First-principles data

With a learned potential, Reuss's bound at 300 K, on a structure that the potential relaxed and DFT didn't, we obtain for hexagonal Ba2SrCr2MoO9 (P6_3/mmc) a Reuss bulk modulus at 300 K by a learned potential of 140.5 GPa.
With a learned potential, Reuss's bound at 300 K, on a structure that the potential relaxed and DFT didn't, we obtain for hexagonal Hf4Al3 (P6/mmm) a Reuss bulk modulus at 300 K by a learned potential of 119.4 GPa.
With a learned potential, Reuss's bound at 300 K, on a structure that the potential relaxed and DFT didn't, we obtain for orthorhombic HfWCo (Imma) a Reuss bulk modulus at 300 K by a learned potential of 194.4 GPa.
With a learned potential, Reuss's bound at 300 K, on a structure that the potential relaxed and DFT didn't, we obtain for trigonal YGeSbO6 (P312) a Reuss bulk modulus at 300 K by a learned potential of 164.9 GPa.
Calculations on YSnSbO6 (P312) with a learned potential, Reuss's bound at 300 K, on a structure that the potential relaxed and DFT didn't yield a Reuss bulk modulus at 300 K by a learned potential of 150.2 GPa.
Calculations on monoclinic Be3SiO5 (P2_1) with a learned potential, Reuss's bound at 300 K, on a structure that the potential relaxed and DFT didn't yield a Reuss bulk modulus at 300 K by a learned potential of 153.6 GPa.
With a learned potential, Reuss's bound at 300 K, on a structure that the potential relaxed and DFT didn't, we obtain for ScBO3 (R-3c) a Reuss bulk modulus at 300 K by a learned potential of 170.9 GPa.
With a learned potential, Reuss's bound at 300 K, on a structure that the potential relaxed and DFT didn't, we obtain for orthorhombic HfTaCo (Fmmm) a Reuss bulk modulus at 300 K by a learned potential of 167.0 GPa.
With a learned potential, Reuss's bound at 300 K, on a structure that the potential relaxed and DFT didn't, we obtain for orthorhombic MgB2S4 (Imma) a Reuss bulk modulus at 300 K by a learned potential of 51.4 GPa.
With a learned potential, Reuss's bound at 300 K, on a structure that the potential relaxed and DFT didn't, we obtain for cubic Y8BP6 (Fm-3m) a Reuss bulk modulus at 300 K by a learned potential of 78.7 GPa.
With a learned potential, Reuss's bound at 300 K, on a structure that the potential relaxed and DFT didn't, we obtain for monoclinic Sc2GaS4 (C2/m) a Reuss bulk modulus at 300 K by a learned potential of 40.0 GPa.
With a learned potential, Reuss's bound at 300 K, on a structure that the potential relaxed and DFT didn't, we obtain for YBi3Cr4O12 (Pm) a Reuss bulk modulus at 300 K by a learned potential of 190.6 GPa.
Calculations on tetragonal PON (I4_1/a) with a learned potential, Reuss's bound at 300 K, on a structure that the potential relaxed and DFT didn't yield a Reuss bulk modulus at 300 K by a learned potential of 9.6 GPa. Measurements on PON (cristobalite-type, I-42d) find a bulk modulus of 80 GPa (298 K, rough Birch-Murnaghan fit to all P-V data, including above the 12-20 GPa transition, synchrotron X-ray diffraction compression).
Calculations on tetragonal Re2Os2Al3 (I4/mmm) with a learned potential, Reuss's bound at 300 K, on a structure that the potential relaxed and DFT didn't yield a Reuss bulk modulus at 300 K by a learned potential of 231.4 GPa.
Calculations on rhombohedral Cu4Hg2Zn (R-3) with a learned potential, Reuss's bound at 300 K, on a structure that the potential relaxed and DFT didn't yield a Reuss bulk modulus at 300 K by a learned potential of 96.8 GPa.